{"compound": "TiPd", "system": "slab cut parallel to the (100) plane, t ≈ 11 Å, outermost Pd atoms replaced with Au", "method": "DFT (r2SCAN)", "WF [eV]": 4.65}
{"compound": "La4Pd2Sn5", "space_group": "C2/m", "system": "(110) surface, 4.3 Å film", "method": "hybrid DFT (HSE06)", "WF [eV]": 3.63}
{"compound": "monoclinic Pd₂NiTe₄", "space_group": "C2/m, monoclinic", "system": "(001) surface, 11.6-Å-thick slab", "method": "DFT (r2SCAN)", "WF [eV]": 4.82}
{"compound": "FeCoSi", "space_group": "P-62m", "system": "(10-10) surface, 20.3 Å film", "method": "HISS", "remark": "doubtful", "WF [eV]": 4.27}
{"compound": "FeCo8Ni3", "space_group": "P-31m", "system": "(10-10) surface, 3.7 Å film", "method": "hybrid DFT (HSE06)", "remark": "doubtful: the run may have ended in a false, metastable or unconverged electronic or spin state", "WF [eV]": 4.00}
{"compound": "monoclinic Ni₂GaS₃", "space_group": "Cc, monoclinic", "system": "(010) surface, 10.8-Å-thick slab", "method": "hybrid DFT (HSE06)", "WF [eV]": 5.64}
{"compound": "InSbSe3", "system": "Pb substituting for In in a sheet, 25% Pb", "method": "hybrid DFT (HSE06)", "remark": "doubtful", "WF [eV]": 5.57}
{"compound": "LaCo2AsN", "space_group": "Cmcm", "system": "(100) surface, 5.6 Å film", "method": "DFT-PBEsol", "WF [eV]": 3.82}
{"compound": "tetragonal Ti₄AuIn₃", "space_group": "P4/mmm, tetragonal", "system": "(110) surface, 8.3-Å-thick slab", "method": "DFT (LDA)", "WF [eV]": 4.05}
{"compound": "BaMgAu2Ga", "space_group": "I-4m2", "system": "(100) surface, 8.9 Å film", "method": "vdW-DF-C09", "WF [eV]": 2.81}
{"compound": "Ir2Ni3", "space_group": "R-3m", "system": "(10-11) surface, 9.1 Å film", "method": "DFT-PBEsol", "WF [eV]": 5.12}
{"compound": "cubic Cs₂BiF₆", "space_group": "Fm-3m, cubic", "system": "(111) surface, 5.4-Å-thick slab", "method": "DFT-PBEsol", "WF [eV]": 5.53}